Relaxed structures from a DFT study of SiH4 adsorbed on Si-terminated TaSi2(10-12) precovered with 7.9 CH3 per nm²

They can include metastable forms and reference structures, such as a clean host or a free molecule. Learned potentials proposed many of the starting structures, and made any amorphous part.

A slab (C12H40Si61Ta27), relaxed in rev-vdW-DF2 with the first 45 atoms held:
140
Lattice="14.3049 0 0 -4.6427 10.6756 0 0 0 25" pbc="T T F"
Si 10.787 1.638 6
Si 6.519 2.264 6.038
Si -0.298 5.197 6
Si 9.74 5.822 6.038
Si 2.923 8.755 6
Si -1.344 9.381 6.038
Si 13.721 0.529 6.488
Si 2.636 4.087 6.488
Si 5.857 7.646 6.488
Ta 8.317 0.564 6.88
Si 4.068 1.101 6.86
Ta 11.538 4.123 6.88
Si 7.289 4.66 6.86
Ta 0.454 7.681 6.88
Si 10.509 8.218 6.86
Ta 0.257 3.004 7.31
Ta 3.478 6.563 7.31
Ta 6.698 10.121 7.31
Ta 1.67 0.107 7.74
Ta 4.891 3.665 7.74
Ta 8.112 7.224 7.74
Si 9.069 3.049 7.759
Si -2.015 6.607 7.759
Si 1.205 10.166 7.759
Si 12.182 1.921 8.132
Si 1.098 5.48 8.132
Si 4.319 9.038 8.132
Si 6.761 2.045 8.581
Si 2.493 2.671 8.62
Si 9.981 5.604 8.581
Si 5.714 6.229 8.62
Si -1.103 9.162 8.581
Si 8.935 9.788 8.62
Si 9.695 0.936 9.069
Si -1.389 4.494 9.069
Si 1.831 8.053 9.069
Si 0.042 1.508 9.442
Si 3.263 5.067 9.442
Si 6.483 8.625 9.442
Ta 4.291 0.971 9.461
Ta 7.512 4.53 9.461
Ta 10.733 8.088 9.461
Ta 10.536 3.411 9.891
Ta -0.548 6.97 9.891
Ta 2.672 10.528 9.891
Ta 11.955 0.514 10.26
Si 5.043 3.484 10.312
Ta 0.862 4.071 10.287
Si 8.236 7.004 10.326
Si -2.802 10.545 10.304
Ta 4.098 7.655 10.385
Si 8.176 2.311 10.701
Si 11.403 5.876 10.668
Si 0.287 9.434 10.686
Si 4.936 10.237 11.103
Si 2.682 2.427 11.19
Si 12.763 3.074 11.237
Si 1.716 6.678 11.195
Si 9.148 9.569 11.223
Si 5.902 6.077 11.344
Si 5.71 1.358 11.715
Si 8.82 4.946 11.818
Si -2.169 8.477 11.818
Ta 0.268 1.387 11.95
Ta 3.409 4.895 12.022
Ta 6.742 8.592 11.97
Si 10.372 1.949 12.13
Si 2.435 9.018 12.108
Si -0.748 5.506 12.175
Ta 9.808 7.344 12.331
Ta 3.333 0.229 12.361
Ta 6.48 3.779 12.435
Ta 11.105 4.464 12.742
Si 12.23 0.475 12.808
Ta 8.016 0.795 12.799
Si 1.007 3.846 12.855
Ta 0.098 8.016 12.905
Si 4.11 2.641 13.124
Si -3.66 9.908 13.151
Si 4.463 8.686 13.33
Si 7.497 6.487 13.354
Si 1.001 10.355 13.503
Si 8.778 3.154 13.638
H 3.367 5.898 13.618
Si -2.251 6.714 13.708
Si 1.472 5.951 13.812
Si 10.285 0.002 14.006
Si 4.908 4.96 14.187
Si -0.383 2.189 14.262
H 6.317 4.005 14.3
H -1.73 4.305 14.358
H 3.026 0.664 14.513
H 11.512 2.792 14.515
H 9.591 7.958 14.522
H 5.37 6.311 14.608
C 3.4 1.733 14.653
C 9.909 9.027 14.675
C 12.458 3.284 14.811
H 7.659 0.811 14.872
C 6.553 0.514 14.973
H 2.508 2.286 14.974
H 8.982 9.543 14.97
C 3.935 8.217 15.128
H 3.292 7.334 15.189
C 0.158 8.269 15.24
H 6.07 1.451 15.275
C 7.683 6.408 15.28
H 4.113 1.663 15.484
C 9.121 3.471 15.509
H 4.366 4.367 15.461
H -3.694 8.992 15.519
H 8.745 6.341 15.556
C -2.413 6.62 15.633
H 1.144 8.556 15.634
H -0.561 9.045 15.559
H 3.385 9.058 15.57
H 9.684 4.387 15.74
C 1.557 5.444 15.668
H 7.294 7.359 15.679
H 4.83 8.028 15.738
H 2.21 4.569 15.795
H 7.153 5.584 15.774
H -0.11 7.356 15.781
H 1.941 10.495 15.825
H 1.04 0.839 15.91
H 9.685 2.616 15.909
H 12.407 3.473 15.895
H 10.893 6.248 15.902
C 6.063 10.629 15.874
C 0.229 1.575 15.956
H 8.157 3.523 16.039
H 0.539 5.168 15.986
H -1.669 5.917 16.037
H -2.248 7.583 16.131
H 6.728 9.78 16.097
H 11.227 0.877 16.171
H 1.906 6.248 16.331
H 13.678 1.115 16.479
H 5.158 10.53 16.492
H 0.559 2.431 16.567

A slab (C12H40Si61Ta27), relaxed in rev-vdW-DF2 with the first 45 atoms held:
140
Lattice="14.3049 0 0 -4.6427 10.6756 0 0 0 25" pbc="T T F"
Si 10.787 1.638 6
Si 6.519 2.264 6.038
Si -0.298 5.197 6
Si 9.74 5.822 6.038
Si 2.923 8.755 6
Si -1.344 9.381 6.038
Si 13.721 0.529 6.488
Si 2.636 4.087 6.488
Si 5.857 7.646 6.488
Ta 8.317 0.564 6.88
Si 4.068 1.101 6.86
Ta 11.538 4.123 6.88
Si 7.289 4.66 6.86
Ta 0.454 7.681 6.88
Si 10.509 8.218 6.86
Ta 0.257 3.004 7.31
Ta 3.478 6.563 7.31
Ta 6.698 10.121 7.31
Ta 1.67 0.107 7.74
Ta 4.891 3.665 7.74
Ta 8.112 7.224 7.74
Si 9.069 3.049 7.759
Si -2.015 6.607 7.759
Si 1.205 10.166 7.759
Si 12.182 1.921 8.132
Si 1.098 5.48 8.132
Si 4.319 9.038 8.132
Si 6.761 2.045 8.581
Si 2.493 2.671 8.62
Si 9.981 5.604 8.581
Si 5.714 6.229 8.62
Si -1.103 9.162 8.581
Si 8.935 9.788 8.62
Si 9.695 0.936 9.069
Si -1.389 4.494 9.069
Si 1.831 8.053 9.069
Si 0.042 1.508 9.442
Si 3.263 5.067 9.442
Si 6.483 8.625 9.442
Ta 4.291 0.971 9.461
Ta 7.512 4.53 9.461
Ta 10.733 8.088 9.461
Ta 10.536 3.411 9.891
Ta -0.548 6.97 9.891
Ta 2.672 10.528 9.891
Ta 11.955 0.514 10.261
Si 5.043 3.484 10.312
Ta 0.862 4.072 10.287
Si 8.236 7.005 10.326
Si -2.801 10.545 10.305
Ta 4.098 7.655 10.383
Si 8.176 2.311 10.701
Si 11.404 5.876 10.669
Si 0.288 9.434 10.687
Si 4.935 10.236 11.104
Si 2.682 2.428 11.19
Si 12.763 3.074 11.237
Si 1.716 6.678 11.193
Si 9.149 9.57 11.221
Si 5.902 6.08 11.343
Si 5.71 1.359 11.714
Si 8.822 4.946 11.816
Si -2.168 8.476 11.82
Ta 0.269 1.388 11.949
Ta 3.409 4.897 12.021
Ta 6.742 8.593 11.969
Si 10.375 1.95 12.13
Si 2.439 9.017 12.112
Si -0.748 5.508 12.175
Ta 9.808 7.345 12.332
Ta 3.333 0.23 12.362
Ta 6.48 3.781 12.435
Ta 11.105 4.465 12.746
Si 12.235 0.471 12.807
Ta 8.016 0.797 12.8
Si 1.009 3.85 12.855
Ta 0.102 8.016 12.905
Si 4.111 2.643 13.124
Si -3.659 9.909 13.151
Si 4.469 8.699 13.339
Si 7.495 6.49 13.353
Si 1.002 10.356 13.503
Si 8.774 3.156 13.628
H 3.357 5.909 13.612
Si -2.251 6.717 13.71
Si 1.478 5.955 13.813
Si 10.286 0.024 14.01
Si 4.906 4.966 14.183
Si -0.365 2.192 14.264
H 6.316 4.014 14.3
H -1.714 4.306 14.36
H 3.03 0.667 14.514
H 11.534 2.789 14.501
H 9.589 7.951 14.512
H 5.364 6.322 14.594
C 3.402 1.737 14.653
C 9.903 9.022 14.669
C 12.474 3.284 14.81
H 7.656 0.82 14.872
C 6.552 0.515 14.973
H 2.509 2.29 14.972
H 8.972 9.534 14.96
C 3.95 8.232 15.141
H 3.303 7.352 15.205
C 0.172 8.27 15.241
H 6.066 1.45 15.277
C 7.671 6.425 15.281
H 4.114 1.669 15.485
C 9.185 3.544 15.47
H 4.369 4.379 15.462
H -3.705 8.985 15.516
H 9.794 4.444 15.637
H 8.729 6.345 15.566
C -2.409 6.645 15.636
H 1.161 8.553 15.629
H -0.542 9.049 15.563
H 3.411 9.075 15.59
C 1.565 5.446 15.669
H 7.294 7.387 15.664
H 4.85 8.036 15.743
H 2.211 4.565 15.793
H 7.123 5.617 15.78
H -0.097 7.358 15.783
H 1.944 10.494 15.823
H 1.048 0.828 15.907
H 9.728 2.687 15.894
H 12.414 3.466 15.895
H 10.889 6.301 15.915
C 6.054 10.674 15.88
C 0.244 1.572 15.956
H 8.245 3.667 16.029
H 0.546 5.179 15.991
H -1.68 5.929 16.043
H -2.22 7.609 16.123
H 6.698 9.814 16.125
H 11.236 0.915 16.164
H 1.924 6.246 16.331
H 13.69 1.117 16.478
H 5.142 10.608 16.493
H 0.583 2.422 16.57

A slab (C12H40Si61Ta27), relaxed in rev-vdW-DF2 with the first 45 atoms held:
140
Lattice="14.3049 0 0 -4.6427 10.6756 0 0 0 25" pbc="T T F"
Si 10.787 1.638 6
Si 6.519 2.264 6.038
Si -0.298 5.197 6
Si 9.74 5.822 6.038
Si 2.923 8.755 6
Si -1.344 9.381 6.038
Si 13.721 0.529 6.488
Si 2.636 4.087 6.488
Si 5.857 7.646 6.488
Ta 8.317 0.564 6.88
Si 4.068 1.101 6.86
Ta 11.538 4.123 6.88
Si 7.289 4.66 6.86
Ta 0.454 7.681 6.88
Si 10.509 8.218 6.86
Ta 0.257 3.004 7.31
Ta 3.478 6.563 7.31
Ta 6.698 10.121 7.31
Ta 1.67 0.107 7.74
Ta 4.891 3.665 7.74
Ta 8.112 7.224 7.74
Si 9.069 3.049 7.759
Si -2.015 6.607 7.759
Si 1.205 10.166 7.759
Si 12.182 1.921 8.132
Si 1.098 5.48 8.132
Si 4.319 9.038 8.132
Si 6.761 2.045 8.581
Si 2.493 2.671 8.62
Si 9.981 5.604 8.581
Si 5.714 6.229 8.62
Si -1.103 9.162 8.581
Si 8.935 9.788 8.62
Si 9.695 0.936 9.069
Si -1.389 4.494 9.069
Si 1.831 8.053 9.069
Si 0.042 1.508 9.442
Si 3.263 5.067 9.442
Si 6.483 8.625 9.442
Ta 4.291 0.971 9.461
Ta 7.512 4.53 9.461
Ta 10.733 8.088 9.461
Ta 10.536 3.411 9.891
Ta -0.548 6.97 9.891
Ta 2.672 10.528 9.891
Ta 0.845 4.056 10.238
Ta 11.963 0.493 10.301
Si 8.242 7.006 10.34
Ta 4.099 7.634 10.307
Si -2.824 10.569 10.299
Si 5.098 3.495 10.357
Si 8.183 2.32 10.697
Si 11.383 5.881 10.681
Si 0.282 9.452 10.656
Si 12.78 3.083 11.125
Si 2.694 2.463 11.209
Si 1.735 6.671 11.168
Si 4.916 10.192 11.18
Si 9.18 9.581 11.306
Si 5.822 6.049 11.48
Si -2.238 8.524 11.728
Si 5.64 1.379 11.796
Si 8.848 4.887 11.776
Ta 0.298 1.432 11.938
Ta 3.403 4.937 12.016
Ta 6.767 8.571 11.952
Si -0.694 5.442 12.112
Si 2.422 8.994 12.064
Si 10.371 1.908 12.177
Ta 3.313 0.241 12.342
Ta 9.763 7.291 12.445
Ta 6.577 3.71 12.568
Ta 7.924 0.823 12.733
Ta 0.051 7.982 12.719
Si 1.053 3.836 12.804
Ta 11.196 4.465 12.834
Si 12.336 0.619 12.866
Si 4.104 2.789 13.18
Si 4.474 8.552 13.277
Si -3.645 9.979 13.332
Si 7.352 6.42 13.37
Si -2.141 6.819 13.454
Si 0.98 10.247 13.615
Si -1.183 2.872 13.745
Si 8.969 3.046 13.733
Si 1.468 6.044 13.799
H 6.784 9.032 13.993
Si 3.872 6.418 14.088
C 7.328 10.008 14.206
H 9.562 7.479 14.294
H 3.126 0.731 14.498
H 8.881 0.244 14.602
C 3.37 1.827 14.655
H 11.152 4.5 14.7
Si 10.038 5.857 14.709
H 8.252 9.715 14.71
H -0.265 8.086 14.827
C 4.203 9.799 14.757
H 2.408 2.282 14.937
C 6.231 3.572 14.88
H 6.655 10.477 14.937
C -1.308 7.641 14.961
H 6.149 2.533 15.239
H 5.328 4.106 15.219
C 6.992 6.82 15.233
H 3.262 9.541 15.246
H 8.802 5.226 15.258
H 6.128 7.491 15.31
H -1.919 8.463 15.344
C -3.798 9.984 15.265
H 7.072 4.005 15.441
H 4.063 1.83 15.508
H -0.114 5.076 15.504
C 0.945 5.366 15.538
H 5.001 9.68 15.509
H 0.132 0.085 15.573
H 10.2 1.965 15.601
C -1.008 2.505 15.624
C 9.289 2.586 15.584
H 7.863 7.362 15.631
C 1.033 10.389 15.551
H -1.157 6.889 15.745
H 10.201 9.024 15.702
H -2.829 10.268 15.705
H 1.527 4.48 15.831
H 12.663 1.65 15.908
H 0.03 2.274 15.907
H 6.814 5.943 15.865
H 10.694 6.41 15.949
H 1.467 9.46 15.949
H 0.006 10.448 15.937
H 6.249 0.562 15.951
H 8.458 2.008 16.017
C 3.864 6.247 16.004
H -1.348 3.373 16.207
H 9.462 3.458 16.23
H 3.52 5.25 16.309
H 1.07 6.136 16.315
H 4.851 6.414 16.446
H 3.175 6.99 16.436

A slab (C12H40Si61Ta27), relaxed in rev-vdW-DF2 with the first 45 atoms held:
140
Lattice="14.3049 0 0 -4.6427 10.6756 0 0 0 25" pbc="T T F"
Si 10.787 1.638 6
Si 6.519 2.264 6.038
Si -0.298 5.197 6
Si 9.74 5.822 6.038
Si 2.923 8.755 6
Si -1.344 9.381 6.038
Si 13.721 0.529 6.488
Si 2.636 4.087 6.488
Si 5.857 7.646 6.488
Ta 8.317 0.564 6.88
Si 4.068 1.101 6.86
Ta 11.538 4.123 6.88
Si 7.289 4.66 6.86
Ta 0.454 7.681 6.88
Si 10.509 8.218 6.86
Ta 0.257 3.004 7.31
Ta 3.478 6.563 7.31
Ta 6.698 10.121 7.31
Ta 1.67 0.107 7.74
Ta 4.891 3.665 7.74
Ta 8.112 7.224 7.74
Si 9.069 3.049 7.759
Si -2.015 6.607 7.759
Si 1.205 10.166 7.759
Si 12.182 1.921 8.132
Si 1.098 5.48 8.132
Si 4.319 9.038 8.132
Si 6.761 2.045 8.581
Si 2.493 2.671 8.62
Si 9.981 5.604 8.581
Si 5.714 6.229 8.62
Si -1.103 9.162 8.581
Si 8.935 9.788 8.62
Si 9.695 0.936 9.069
Si -1.389 4.494 9.069
Si 1.831 8.053 9.069
Si 0.042 1.508 9.442
Si 3.263 5.067 9.442
Si 6.483 8.625 9.442
Ta 4.291 0.971 9.461
Ta 7.512 4.53 9.461
Ta 10.733 8.088 9.461
Ta 10.536 3.411 9.891
Ta -0.548 6.97 9.891
Ta 2.672 10.528 9.891
Ta 11.951 0.511 10.254
Si 5.074 3.467 10.323
Ta 0.861 4.072 10.289
Si 8.243 7.015 10.328
Si -2.801 10.566 10.312
Ta 4.102 7.655 10.391
Si 8.165 2.31 10.709
Si 11.384 5.861 10.684
Si 0.281 9.449 10.674
Si 4.932 10.25 11.104
Si 2.693 2.442 11.206
Si 12.763 3.073 11.25
Si 1.719 6.667 11.168
Si 9.16 9.588 11.227
Si 5.841 6.073 11.49
Si -2.201 8.489 11.745
Si 5.67 1.369 11.801
Si 8.809 4.943 11.818
Ta 6.758 8.621 11.942
Ta 0.272 1.385 11.953
Ta 3.418 4.92 11.966
Si 2.417 8.998 12.047
Si 10.397 1.932 12.114
Si -0.728 5.451 12.131
Ta 3.329 0.226 12.393
Ta 9.76 7.37 12.375
Ta 6.464 3.777 12.532
Si 12.241 0.463 12.813
Ta 8.004 0.77 12.828
Ta 11.102 4.448 12.82
Ta 0.062 7.954 12.774
Si 1.069 3.868 12.874
Si 4.094 2.762 13.163
Si 4.472 8.52 13.21
Si -3.663 9.909 13.18
Si 7.413 6.515 13.359
Si 8.815 3.136 13.542
Si -2.241 6.753 13.53
Si 1.006 10.233 13.551
Si 1.65 6.039 13.761
Si 5.63 10.548 13.947
H 11.783 2.879 14.186
Si -0.192 2.208 14.293
H 3.037 0.729 14.519
H 9.51 7.926 14.518
C 3.443 1.785 14.667
H -1.487 4.343 14.697
C 9.845 9 14.672
C 12.626 3.263 14.825
H 7.614 0.849 14.898
C 6.156 3.783 14.854
H 10.418 4.766 14.917
H 4.192 6.67 14.89
C 4.051 7.762 14.914
H -0.263 7.986 14.871
H 8.919 9.526 14.949
C 6.678 0.193 15.043
C -1.298 7.51 15.024
H 2.582 2.334 15.07
C 9.608 3.987 15.069
H 5.286 4.403 15.133
H 5.959 2.777 15.248
H 3.008 7.968 15.194
C 7.205 6.711 15.26
H 4.205 1.683 15.45
H 7 4.16 15.443
H 7.16 7.794 15.445
H -1.873 8.308 15.51
H -3.789 8.941 15.541
H 8.827 4.566 15.575
C 1.646 5.578 15.648
H 2.397 10.005 15.619
H 6.073 0.835 15.697
H 6.298 6.249 15.663
H -1.079 6.711 15.748
H 4.719 8.177 15.683
H 10.017 3.238 15.76
H 8.071 6.321 15.816
C 5.997 10.57 15.829
H 12.301 3.112 15.867
H 2.456 4.862 15.863
H 0.69 5.109 15.929
H 1.193 0.83 15.958
C 0.384 1.569 15.993
H 10.949 0.915 16.106
H 6.806 9.882 16.118
H 1.791 6.466 16.281
H 5.1 10.321 16.417
H 13.81 1.098 16.465
H 0.691 2.406 16.642
H 10.377 6.747 16.87
H 12.04 5.101 17.524
Si 10.89 5.923 18
H 9.809 5.026 18.495
H -2.957 6.818 19.1

A slab (C12H40Si61Ta27), relaxed in rev-vdW-DF2 with the first 45 atoms held:
140
Lattice="14.3049 0 0 -4.6427 10.6756 0 0 0 25" pbc="T T F"
Si 10.787 1.638 6
Si 6.519 2.264 6.038
Si -0.298 5.197 6
Si 9.74 5.822 6.038
Si 2.923 8.755 6
Si -1.344 9.381 6.038
Si 13.721 0.529 6.488
Si 2.636 4.087 6.488
Si 5.857 7.646 6.488
Ta 8.317 0.564 6.88
Si 4.068 1.101 6.86
Ta 11.538 4.123 6.88
Si 7.289 4.66 6.86
Ta 0.454 7.681 6.88
Si 10.509 8.218 6.86
Ta 0.257 3.004 7.31
Ta 3.478 6.563 7.31
Ta 6.698 10.121 7.31
Ta 1.67 0.107 7.74
Ta 4.891 3.665 7.74
Ta 8.112 7.224 7.74
Si 9.069 3.049 7.759
Si -2.015 6.607 7.759
Si 1.205 10.166 7.759
Si 12.182 1.921 8.132
Si 1.098 5.48 8.132
Si 4.319 9.038 8.132
Si 6.761 2.045 8.581
Si 2.493 2.671 8.62
Si 9.981 5.604 8.581
Si 5.714 6.229 8.62
Si -1.103 9.162 8.581
Si 8.935 9.788 8.62
Si 9.695 0.936 9.069
Si -1.389 4.494 9.069
Si 1.831 8.053 9.069
Si 0.042 1.508 9.442
Si 3.263 5.067 9.442
Si 6.483 8.625 9.442
Ta 4.291 0.971 9.461
Ta 7.512 4.53 9.461
Ta 10.733 8.088 9.461
Ta 10.536 3.411 9.891
Ta -0.548 6.97 9.891
Ta 2.672 10.528 9.891
Ta 11.961 0.517 10.295
Si 5.044 3.476 10.347
Ta 0.88 4.089 10.282
Si 8.263 6.99 10.318
Ta 4.092 7.616 10.319
Si -2.789 10.568 10.323
Si 8.172 2.344 10.666
Si 11.385 5.877 10.656
Si 0.297 9.436 10.683
Si 4.932 10.229 11.116
Si 1.691 6.662 11.201
Si 9.134 9.563 11.213
Si 2.706 2.441 11.255
Si 12.775 3.063 11.26
Si 5.917 6 11.351
Si 5.641 1.387 11.745
Si -2.214 8.459 11.727
Si 8.796 4.932 11.872
Ta 6.74 8.574 11.939
Ta 0.283 1.39 11.971
Ta 3.441 4.965 12.007
Si 10.36 1.934 12.11
Si 2.5 8.974 12.118
Si -0.765 5.455 12.157
Ta 9.792 7.327 12.352
Ta 3.327 0.161 12.468
Ta 6.516 3.73 12.52
Ta 7.965 0.854 12.715
Ta 11.113 4.484 12.732
Si 1.076 3.766 12.836
Si 4.473 7.77 12.892
Ta 0.023 8.038 12.875
Si 12.023 0.398 12.964
Si -3.724 9.873 13.133
Si 4.042 2.766 13.323
Si 7.469 6.481 13.352
Si 1.13 10.352 13.464
Si 8.921 3.092 13.657
Si -2.232 6.702 13.709
Si 1.169 5.866 13.796
Si 5.266 10.005 13.77
H 3.856 5.437 14.09
H 3.072 0.305 14.346
Si -0.703 1.673 14.319
H 11.595 3.117 14.328
C 4.063 6.539 14.281
H 9.518 7.804 14.402
C 9.739 8.914 14.55
H -1.175 4.116 14.626
H 0.172 8.061 14.729
H 8.749 9.357 14.732
H 7.711 0.894 14.814
C 6.282 3.83 14.806
Si -0.979 9.478 14.825
C 12.581 3.194 14.858
H 4.959 6.495 14.916
H 3.234 6.922 14.889
C 6.743 0.306 14.978
H 5.447 4.471 15.119
H 2.417 2.408 15.172
C 3.489 2.656 15.163
H 6.08 2.84 15.237
H 7.155 4.21 15.338
C 7.495 6.565 15.278
C 9.316 3.111 15.545
H 7.635 7.619 15.548
H 10.336 8.909 15.47
H 6.135 0.979 15.594
C -2.368 6.459 15.631
H -2.143 9.03 15.644
H 2.406 10.108 15.573
H 4.025 1.87 15.714
H 10.108 2.366 15.71
H 3.643 3.609 15.69
C 1.252 5.597 15.694
H 8.358 5.998 15.661
C 5.453 9.72 15.664
H 6.605 6.196 15.799
H 0.807 0.395 15.944
H 12.32 3.2 15.928
H 9.665 4.079 15.936
H 11.723 5.404 15.855
H 6.471 9.402 15.933
H -0.138 10.071 15.919
C -0.066 1.057 16.005
H 1.958 4.804 15.975
H 0.249 5.291 16.029
H 11.098 7.045 16.029
H 4.751 8.95 16.023
H 8.433 2.803 16.123
H 1.508 6.526 16.225
H -1.458 6.755 16.172
H 5.228 10.655 16.202
H 13.449 0.556 16.587
H 0.235 1.956 16.57

A slab (C12H36Si60Ta27), relaxed in rev-vdW-DF2 with the first 45 atoms held:
135
Lattice="14.3049 0 0 -4.6427 10.6756 0 0 0 25" pbc="T T F"
Si 10.787 1.638 6
Si 6.519 2.264 6.038
Si -0.298 5.197 6
Si 9.74 5.822 6.038
Si 2.923 8.755 6
Si -1.344 9.381 6.038
Si 13.721 0.529 6.488
Si 2.636 4.087 6.488
Si 5.857 7.646 6.488
Ta 8.317 0.564 6.88
Si 4.068 1.101 6.86
Ta 11.538 4.123 6.88
Si 7.289 4.66 6.86
Ta 0.454 7.681 6.88
Si 10.509 8.218 6.86
Ta 0.257 3.004 7.31
Ta 3.478 6.563 7.31
Ta 6.698 10.121 7.31
Ta 1.67 0.107 7.74
Ta 4.891 3.665 7.74
Ta 8.112 7.224 7.74
Si 9.069 3.049 7.759
Si -2.015 6.607 7.759
Si 1.205 10.166 7.759
Si 12.182 1.921 8.132
Si 1.098 5.48 8.132
Si 4.319 9.038 8.132
Si 6.761 2.045 8.581
Si 2.493 2.671 8.62
Si 9.981 5.604 8.581
Si 5.714 6.229 8.62
Si -1.103 9.162 8.581
Si 8.935 9.788 8.62
Si 9.695 0.936 9.069
Si -1.389 4.494 9.069
Si 1.831 8.053 9.069
Si 0.042 1.508 9.442
Si 3.263 5.067 9.442
Si 6.483 8.625 9.442
Ta 4.291 0.971 9.461
Ta 7.512 4.53 9.461
Ta 10.733 8.088 9.461
Ta 10.536 3.411 9.891
Ta -0.548 6.97 9.891
Ta 2.672 10.528 9.891
Ta 11.965 0.515 10.284
Si 5.031 3.459 10.297
Ta 0.866 4.082 10.256
Si 8.273 7.019 10.311
Si -2.8 10.549 10.319
Ta 4.092 7.626 10.366
Si 8.182 2.334 10.659
Si 11.412 5.881 10.668
Si 0.311 9.431 10.7
Si 4.924 10.228 11.126
Si 2.697 2.471 11.235
Si 1.696 6.674 11.187
Si 9.144 9.576 11.246
Si 12.764 3.06 11.257
Si 5.902 6.055 11.348
Si 5.651 1.392 11.724
Si 8.845 4.951 11.808
Si -2.163 8.486 11.825
Ta 0.278 1.381 11.969
Ta 3.475 4.971 11.968
Ta 6.736 8.594 11.957
Si 10.338 1.948 12.143
Si -0.695 5.498 12.2
Si 2.508 8.998 12.181
Ta 6.525 3.782 12.319
Ta 3.33 0.253 12.383
Ta 9.796 7.339 12.351
Ta 7.938 0.875 12.734
Ta 11.121 4.478 12.745
Si 1.044 3.748 12.792
Si 12.053 0.425 12.926
Ta 0.122 8.008 12.914
Si 4.475 7.726 13.045
Si 4.158 2.795 13.194
Si -3.677 9.892 13.176
Si 7.421 6.423 13.28
Si 1.015 10.368 13.496
Si 8.814 3.159 13.627
Si -2.232 6.713 13.699
Si 5.289 10.084 13.749
Si 1.509 5.803 13.765
Si -0.733 1.759 14.298
H 11.469 3.058 14.364
H 9.514 7.826 14.446
H 3.021 0.731 14.508
H -1.364 4.192 14.498
C 9.839 8.904 14.623
C 3.381 1.802 14.66
H 7.651 0.882 14.824
C 12.477 3.243 14.82
C 4.17 7.139 14.849
H 4.206 6.046 14.942
H 8.897 9.398 14.907
C 6.599 0.45 14.985
H 2.466 2.325 14.976
C 7.241 6.12 15.165
H 3.183 7.494 15.177
C 0.275 8.181 15.225
H 6.455 5.4 15.433
H 6.058 1.277 15.459
H 4.079 1.725 15.505
C 9.145 3.374 15.518
H 4.931 7.573 15.509
H -3.796 8.831 15.489
C 1.556 5.307 15.633
H 8.198 5.753 15.557
C -2.391 6.648 15.626
H 1.285 8.435 15.588
H -0.399 8.982 15.579
C 5.612 9.996 15.646
H 2.294 4.497 15.745
H 7.02 7.079 15.658
H 2.144 10.331 15.723
H 9.718 4.269 15.804
H -0.01 7.272 15.762
H 9.71 2.49 15.851
H 12.288 3.319 15.903
H 10.897 6.329 15.899
H 6.419 9.295 15.912
H 10.559 0.327 15.975
H 0.711 0.452 15.963
C -0.119 1.167 16.001
H 0.573 4.926 15.953
H -1.681 5.908 16.024
H 8.184 3.389 16.055
H -2.17 7.604 16.118
H 4.704 9.721 16.204
H 1.837 6.13 16.302
H 0.233 2.066 16.535
H 13.367 0.733 16.599
